Computed values

Calculations on TaMoCuAl5 (P4/mmm) (biaxial ε∥ = -2%, (001) plane) with SevenNet-0 (machine-learned potential) yield an average volume per atom of 15 Å³ per atom.

Calculations on YZnNi4 (Cmmm) with PBE yield a computed bandgap of 0.0 eV.

Calculations on tetragonal PbTiO3 (P4mm) with GW (G0W0@PBE) yield a computed direct band gap of 4.435 eV.

Calculations on Ge2SiC (P-4m2) (biaxial ε∥ = +1%, (001) plane) with r2SCAN yield a computed bandgap of 0.0 eV.

With PBEsol, we obtain for MnCoB2 (Pmn21) ([100] axis strained uniaxially by -0.5%) an electronic density of states near the Fermi level (within about 0.2 eV) of 0.522 states/eV per atom, a spin polarization near EF of -44.65 %, a maximum atom-resolved spin moment of 1.656 μ_B, an elastic strain energy of 0.237 meV/atom and a uniaxial stress σ (positive in tension) of -1.821 GPa.

Calculations on Fe2P-type Pd2Si (biaxial ε∥ = -3%, (0001) plane) with MACE-MPA-0 (machine-learned potential) yield an elastic strain energy of 12.86 meV/atom and a ⟨σ∥⟩ (tension positive) of -5.022 GPa.

With PBE, we obtain for SnGeSi2O8 (P1) a computed direct band gap of 3.298 eV.

Calculations on CsCdIBr2 (P4/mmm) with PET-OMAD-S (machine-learned potential) yield an E_f of -1.3 eV/atom.

Calculations on HfTi5C3N3 (Pm) (+3% shear strain between [001] and [010]) with PET-OMat-S (machine-learned potential) yield an elastic strain energy of 5.126 meV/atom and a shearing stress (τ) of 5.341 GPa.

Calculations on Sn3SiO8 (C2/m) with rigid-ion Morse (force field) yield an average volume per atom of 11 Å³ per atom.

Calculations on AgCu3O2 (R-3m) with SevenNet-0 (machine-learned potential) (remark: without LO-TO splitting) yield an ω_max(Γ) of 578 cm^-1.

Calculations on Y6AlC2Pb (P4/mmm) (-3% biaxial strain in the (001) plane, other dimensions held) with LDA yield a total DOS at the Fermi energy of 0.302 states/eV per atom, an elastic strain energy of 32.18 meV/atom and a ⟨σ∥⟩ (tension positive) of -8.273 GPa.

With PBEsol, we obtain for AgCd (Pm-3m) (remark: doubtful) a mean carrier speed at the Fermi energy of 14.58 10⁵ m/s.

With GFN1-xTB (tight binding), we obtain for GaAlAs2 (Cc) an average volume per atom of 23 Å³ per atom.

With LDA, we obtain for NbFeSb (F-43m) a bulk modulus of 200 GPa.

Calculations on Pb2Cd2SnTe5 (R3m) (biaxial ε∥ = +1.5%, (0001) plane) with PET-OMat-S (machine-learned potential) yield an average volume per atom of 33 Å³ per atom.

With PBEsol, we obtain for MgCuO2 (P-6m2) an average volume per atom of 11 Å³ per atom.

Calculations on WRe3O12 (Pmm2) (+0.8% uniaxial strain along [100]) with LDA (remark: doubtful) yield an electronic density of states near the Fermi level (within about 0.4 eV) of 0.355 states/eV per atom.

Calculations on SnGe4Si (P3m1) (biaxial ε∥ = -2.25%, (11-20) plane) with PBE yield a min. optical phonon freq. at Γ (imag. as negative) of 42.25 cm^-1.

With SevenNet-l3i5 (machine-learned potential), we obtain for RuCo2Ni2Si10 (R-3m) an E_f of -0.4 eV/atom.

Calculations on TiZrN2 (P4/mmm) with PBEsol yield an average volume per atom of 11 Å³ per atom.

Calculations on a two-dimensional structure of GeSb2Se4 with PBE+D2 (remark: doubtful) yield a valence band maximum below the vacuum level of 4.8 eV.

Calculations on Hf2ZrTiO8 (P2) with SCAN yield an electron band mass of 0.98 m_e.

Calculations on theta-CuGa2 (P4/mmm) (biaxial ε∥ = +4.5%, (001) plane) with LDA yield a computed bandgap of 0.0 eV.

Calculations on ZrHfN2 (P4/mmm) with MACE-MPA-0 (machine-learned potential) (remark: without LO-TO splitting) yield an ω_max(Γ) of 455 cm^-1.

Calculations on Zn8S3Se5 (R3m) with SevenNet-l3i5 (machine-learned potential) yield an average volume per atom of 22 Å³ per atom.

Calculations on Al3As2Sb (P2/m) with PET-MAD-S 1.6 (machine-learned potential) yield a bulk modulus of 77 GPa.

With PBEsol, we obtain for cuprite Cu2O ([111] axis strained uniaxially by +1.5%) a min. optical phonon freq. at Γ (imag. as negative) of 61.89 cm^-1.

With PET-MAD-S 1.6 (machine-learned potential), we obtain for WMo7 (P2/m) a min. optical phonon freq. at Γ (imag. as negative) of 91.04 cm^-1.

With r2SCAN, we obtain for MnTiO4 (Cmmm) (remark: not the ground state) a computed bandgap of 0.6 eV.

Experiment gives unstrained SiO2 (phase not stated) a band gap of 8.8 eV (approximate value). Calculations on SiO2 (I-4m2) (biaxial ε∥ = +1.5%, (100) plane) with WC yield a computed bandgap of 6.4 eV.

With PBE, we obtain for LaAlTa2S8 (Cm) (-3% biaxial strain in the (001) plane, other dimensions held) an elastic strain energy of 19.12 meV/atom and a ⟨σ∥⟩ (tension positive) of -4.481 GPa.